Computed values

PdCo$_2$Zr$_2$Hf$_5$ in P4/mbm | DFT (r2SCAN) | volume per atom 19.2 A^3/atom
V$_4$MgO$_{10}$ in Pmm2 | r²SCAN+U | formation energy per atom -2.43 eV per atom
Fe$_2$MoTa$_3$ in P4/mmm | DFT (r2SCAN) | second-order elastic constant C$_{11}$ 368 GPa | second-order elastic constant C$_{12}$ 151 GPa | second-order elastic constant C$_{13}$ 140 GPa | second-order elastic constant C$_{33}$ 379 GPa | second-order elastic constant C$_{44}$ 57.3 GPa | second-order elastic constant C$_{66}$ 62.7 GPa
Ti$_4$C$_3$Sb in P6$_3$/mmc | DFT (r2SCAN) | ρλ product along the least favorable axis 36.6 ×10⁻¹⁶ Ω m²
V$_2$O$_6$H$_3$ in P-1 | r²SCAN+U | energy above hull (E$_{hull}$) 46 meV/atom | density ρ 3.04 g/cm³
GaMgAgF$_6$ in P-31c | DFT (r2SCAN) | effective mass of electrons in the (001) plane 0.55 m_0 | effective electron mass in the c direction 0.54 m_0
GaIn$_3$Rh$_4$ in P4/mmm | DFT (r2SCAN) | per-atom electron population of the occupied Rh(4d) states 8.5 | occupied Rh 4d band center relative to the Fermi level -2.54 eV | per-atom electron population of the occupied In(5s) states 0.9 | occupied In 5s band center relative to the Fermi level -7.01 eV | per-atom electron population of the occupied In(5p) states 2.0 | occupied In 5p band center relative to the Fermi level -4.24 eV
C8H2Cl2O4Zn in P21/c | DFT (r2SCAN) | electronic band gap at the r2SCAN level without SOC 3.22 eV
Os$_2$Mg$_4$LiH$_{13}$ in P6$_3$/mmc | hybrid DFT (HSE06) | computed band gap 4.59 eV
Cr$_4$CaC$_4$ in I4/m | DFT (r2SCAN) | real part of the relative permittivity at 633 nm 4.4 | imaginary permittivity ε″ at 633 nm 17
TlKCO$_3$ in C2/c | DFT (r2SCAN) | conduction-band effective mass at 14° from the c axis 0.41 m_0 | effective electron mass at 14° to the a* axis 1.0 m_0 | electron effective mass along b 2.8 m_0
sodium lanthanum disulfide (NaLaS$_2$) in R-3m | hybrid DFT (HSE06) | computed minimum vertical gap between the valence and conduction bands 3.81 eV | computed E$_g$^SOC 3.33 eV